DFT results

- RuAl [Pm-3m], (123)[-1-11] shear loading, all other σij = 0: r2SCAN distance between the Ru-Ru neighbours that the load stretches most (at 17.5% shear strain) 3.284 Å
- Ru [P6₃/mmc], [2-1-10] tensile test under a steady hydrostatic tensile preload of 2 GPa, otherwise free to deform, stress and strain zeroed after preloading: r2SCAN distance between the Ru-Ru neighbours that the load stretches most (at 12.5% tensile strain) 3.049 Å, distance between the Ru-Ru neighbours that the load stretches most (at 13.8% tensile strain) 3.083 Å, distance between the Ru-Ru neighbours that the load stretches most (at 15% tensile strain) 3.116 Å